Na7Ca2Pd (Cmcm) by r2SCAN → hyperbolic bandwidth 0.00 eV, C* 9, color coordinate L* 93, colour coordinate a* 0.00, b* 9, smallest principal value of ħω_p 3.41 eV
hexagonal AlCaGe (P-62m, hexagonal) by r2SCAN → heat of formation -0.53 eV/atom
rhombohedral Hf2N2O2Sr (R-3m, rhombohedral) by rev-vdW-DF2 → heat of formation -2.54 eV/atom
NaGa(CN2)2 (Pnma) by r2SCAN+rVV10 → bulk modulus B0 52 GPa
orthorhombic F2Mg (Pbcn, orthorhombic) by HSE06 → computed smallest direct gap 9.58 eV, mass per unit volume 3.19 g/cc, energy above the convex hull of competing phases 9 meV/atom [experiment: F2Mg (P42/mnm): optical gap 11.8 eV (single crystal), density 3.18 g/cm³ (Irtran 1)]
hexagonal AlCrLa3S7 (P63, hexagonal) by HSE06 → computed smallest direct gap 1.72 eV, computed Eg (with SOC) 1.70 eV
monoclinic Te3Y (P21/m, monoclinic) by r2SCAN+rVV10 → elastic shear modulus 12 GPa, elastic modulus (E) 31 GPa
Li5Sc4TiIr4InSn5 (I-4) by r2SCANh → ε_inf 18.08, frequency of the lowest Γ-point optical mode 84 cm⁻¹, highest phonon frequency at Γ with the non-analytical term correction 410 cm⁻¹
monoclinic O6PbSn2 (P21/c, monoclinic) by r2SCAN → elastic shear modulus 76 GPa, elastic modulus (E) 200 GPa
tetragonal Ga2Se5 (I4/m, tetragonal) by HSEsol → computed smallest direct gap 2.35 eV, computed Eg (with SOC) 2.26 eV, mass per unit volume 5.28 g/cc, energy above the convex hull of competing phases 40 meV/atom
rhombohedral GaInS2 (R3m, rhombohedral) by r2SCAN → heat of formation -0.70 eV/atom
tetragonal Be11S12Zn2 (I-4m2, tetragonal) by HSE06 → computed energy gap 1.26 eV